When Rb2MnSe4 [I-42d] is calculated with DFT (r2SCAN), the magnetization M is 0.00 μ_B/atom.
When BaCuFeSe3 [C222_1] is calculated with DFT (r2SCAN), the magnetization M is 0.00 μ_B/atom.
When Y2Rh [I4/mcm] is calculated with DFT (r2SCAN), the magnetization M is 0.14 μ_B/atom.
We ran DFT (r2SCAN) on CsKFe2S4 [P-1] and found that its magnetization M is 0.00 μ_B/atom.
When Na4Co3O8 [P1] is calculated with r2SCAN+U (remark: the magnetic order is undecided), the magnetization M is 0.20 μ_B/atom.
We ran DFT (r2SCAN) on Hg3F7 [C2/m] and found that its magnetization M is 0.00 μ_B/atom.
When RbBaPO4 [Pnma] is calculated with HSEsol, the magnetization M is 0.00 μ_B/atom.
We ran DFT (r2SCAN) on Mn4FeAl8 [Immm] and found that its magnetization M is 0.00 μ_B/atom.
When Cs4Ag3F12 [Im-3] is calculated with DFT (PBE), the magnetization M is 0.05 μ_B/atom.
When Fe3Br5F2 [C2/m] is calculated with r2SCAN+U+rVV10, the magnetization M is 0.00 μ_B/atom.
When Ba2Sn [P6_3/mmc] is calculated with DFT (r2SCAN), the magnetization M is 0.00 μ_B/atom.
We ran DFT (r2SCAN) on C2S [Fd-3m] and found that its magnetization M is 0.00 μ_B/atom.
When KAuTe [P6_3/mmc] is calculated with rev-vdW-DF2, the magnetization M is 0.00 μ_B/atom.
We ran r2SCAN+rVV10 on Rb2CrSnCl6 [P-1] and found that its magnetization M is 0.00 μ_B/atom.
When Sc2GeF8 [Imm2] is calculated with r2SCAN+rVV10, the magnetization M is 0.00 μ_B/atom.
We ran r2SCAN+rVV10 on Te6Br2Cl2 [P-1] and found that its magnetization M is 0.00 μ_B/atom.
When CaV2O5 [Cmcm] is calculated with r2SCAN+rVV10, the magnetization M is 0.00 μ_B/atom.
We ran PBE+U on α-sodium manganese dioxide and found that its magnetization M is 0.00 μ_B/atom.
We ran DFT (r2SCAN) on NaCo3Se6 [P-31m] and found that its magnetization M is 0.00 μ_B/atom.
When BaGa2H2 [P-3m1] is calculated with r2SCAN+rVV10, the magnetization M is 0.00 μ_B/atom.
When LiTmF4 [P2_1/m] is calculated with DFT (r2SCAN) (remark: 4f moments left out), the magnetization M is 0.00 μ_B/atom.
When LiW6Ge [Pm-3] is calculated with DFT (r2SCAN), the magnetization M is 0.00 μ_B/atom.
We ran r2SCAN+rVV10 on Re3SiAs6 [Fmm2] and found that its magnetization M is 0.00 μ_B/atom.
When N2S3O2 [P2_1] is calculated with r2SCAN+rVV10, the magnetization M is 0.00 μ_B/atom.